Simulation summary

Fm-3m NaBr(100) on R-3m RbLaO2(10-14)
functional: r²SCAN+rVV10
work of separation: 0.264 J/m²
shortest distance across: 2.28 Å
interface dipole: 0.369 eV